A palladium substitutional on hafnium (PdHf) in monoclinic hafnium(IV) oxide [P2_1/c, monoclinic] (minimum-energy configuration at every charge state) was studied in HSE06 (remark: not checked against measurements), where its lowest eigenvalue of the elastic dipole tensor in charge state -2, with the Fermi level at the VBM (positive for lattice expansion) equals 0.0 eV, its middle principal elastic dipole moment at charge -2, Fermi level at VBM (sign convention: positive expands the crystal) equals 8.9 eV and its highest principal component of the elastic dipole tensor, P_max (charge state -2, Fermi level at the valence band maximum, positive for expansion of the host) equals 14.0 eV.
Interstitial C next to interstitial O in 4H-SiC [P63mc] (in its lowest form at each charge) was studied in DD-r2SCAN (remark: not checked against measurements), where its P_min (q = 0), lowest principal value of the elastic dipole tensor P_ij (P > 0 for expansion) equals 10.1 eV, its intermediate eigenvalue of the elastic dipole tensor in charge state 0 (positive for lattice expansion) equals 17.0 eV and its highest principal component of the elastic dipole tensor, P_max (charge state 0, positive for expansion of the host) equals 51.3 eV.